Calculated properties

PET-OMAD-S (machine-learned potential) predicts that the (10-10) surface plane of La2Ir [P-3m1] (14.6 Å slab) has a surface energy of 0.94 J/m².
DFT-PBEsol predicts that a (11-20) surface slab of Pt2Ag (~12 Å slab cut parallel to {110} of the cubic parent structure, with Cu occupying the outermost Ag sites) has a DOS near E_F (about ±0.2 eV) of 1.184 states/eV per atom.
DFT-PBEsol gives Au_Cu in CuFeCoGe2 [P2/c] (1/6 substitution) a DOS near E_F (about ±0.4 eV) of 0.681 states/eV per atom.
hybrid DFT (HSE06) gives the (010) surface plane of Cs2AgCl7 [I4/mmm] (11.3 Å slab) a CBM depth below vacuum of 5.80 eV.
DFT (r2SCAN) gives the (110) surface plane of CaYRh2 [P4/mmm] (9.5 Å slab) a work function φ of 3.35 eV.
DFT (r2SCAN) gives the (100) surface plane of BaCoSi [P4/nmm] (5.8 Å slab) a net magnetization of 0.00 μB/atom.
DFT (r2SCAN) predicts that TaNbMo2 [P4/mmm] has a lattice parameter a of 3.216 Å, a lattice constant c of 6.436 Å, a density of 11.62 g/cm^3, a nearest-neighbor distance averaged over all atoms of 2.785 Å and a closest atom–atom distance of 2.785 Å.
HISS predicts that the (001) surface plane of titanium diselenide [Fd-3m] (10.0 Å slab) (remark: doubtful: it includes the strain energy of another functional's geometry) has a surface energy of 0.35 J/m².